Calculated properties

Crystal & Space group & Case & Method & Surface sulfur vacancy formation energy [eV] \\
\hline
trigonal SrSc2Hf4S12 & P-31m, no. 162 & element: S & r²SCAN+rVV10 & 4.44 \\
monoclinic Y4As2S3 & P2/m, no. 10 & element: S & r²SCAN+D4 & 3.75 \\